Formula; System; Method; Remark; Result
regular Si-O bond near the interface of nitrided SiO2 on 4H-SiC(11-20); 0.7 Å into the amorphous SiO2 from interface 1, total charge 0, reaction: Si-O + HF → Si-F + H-O; r2SCAN; "one path at one site in one model; an end point may not be fully relaxed; not checked against measurements"; "energy of the reaction-path starting point relative to the neutral site and HF at infinite separation -0.08 eV; apparent activation energy relative to the separated neutral site and gas-phase HF 1.04 eV; FS energy referenced to the separated reactants, neutral site and gas-phase HF 0.87 eV"
Ge migration along the Σ9 (221)[1-10] symmetrical tilt grain boundary in fcc Al; -; r2SCAN; this method missed its lab check; segregation energy from the Al lattice interior, most stable bulk site as reference (negative = stable segregation) -0.33 eV